Calculated properties

* Se-for-N substitution at a dangling-bond N back-bonded to two Si, near the Si₃N₄/Al₀.₂₅Ga₀.₇₅N interface on the polar faces, 1.8 Å inside the a-Si₃N₄ layer, measured from interface 2 with the N-face (0001̄) of Al₀.₂₅Ga₀.₇₅N: HSE06 hybrid DFT (remark: one site in one model; this method missed its lab check) A_iso(14N) of the atom with the highest spin population, q = +1 45.3 MHz
* Ga vacancy (V_Ga) near the heterojunction of pseudomorphic Al₀.₂₅Ga₀.₇₅N with GaN(0001), depth 4.2 Å in GaN, interface 2 = N-polar (0001̄) GaN meeting Al₀.₂₅Ga₀.₇₅N, 4 N nearest neighbours: HSE06 hybrid DFT (remark: one site in one model; this method missed its lab check) A_iso(14N) of the atom with the highest spin population, q = -1 18.9 MHz